{"compound": "beta-Si3N4", "space_group": "P63/m", "system": "defect pair of a silicon-on-nitrogen antisite defect and the hydrogen interstitial, N site in a shell of 3 Si, mean radius 1.74 Å, charge states +2 and +1 with net moments of 0 μB and 1 μB respectively, the +2 state being metastable", "method": "HISS + one-dimensional multiphonon theory with HSE06 coupling", "remark": "one charge is never the lowest (negative U); the pair isn't bound at some charges; such values missed their lab check badly, and real capture can be far faster", "direct multiphonon capture cross-section at 300 K (hole capture at charge +1) [cm²]": 1.2e-18}
{"compound": "Cu2O", "space_group": "Pn-3m", "system": "interstitial H, net spin 0 μB at charge +1 and 1 μB at charge 0, in a metastable form at charge 0", "method": "DD-r2SCAN + one-dimensional multiphonon theory with HSE06 coupling", "remark": "one vibration describes it poorly; such values missed their lab check badly, and real capture can be far faster", "direct multiphonon capture cross-section at 300 K (hole capture at charge 0) [cm²]": 3.6e-23}
{"compound": "rutile GeO2", "space_group": "P42/mnm", "system": "Ru on Ge's site, net spin 3 μB at charge +1 and 2 μB at charge 0", "method": "r2SCAN + one-dimensional multiphonon theory with HSE06 coupling", "remark": "other routes probably dominate; such values missed their lab check badly, and real capture can be far faster", "direct multiphonon capture cross-section at 300 K (electron capture at charge +1) [cm²]": 4.6e-22, "direct multiphonon capture cross-section at 300 K (hole capture at charge 0) [cm²]": 5.2e-23}
{"compound": "m-ZrO2", "system": "vanadium incorporated on the zirconium sublattice, net magnetization 0 μB (q = +1), 1 μB (q = 0)", "method": "DD-r2SCAN + one-dimensional multiphonon theory with HSE06 coupling", "remark": "the host also self-traps holes; depends on where the coupling is taken; such values missed their lab check badly, and real capture can be far faster", "direct multiphonon capture cross-section at 300 K (hole capture at charge 0) [cm²]": 1.2e-17}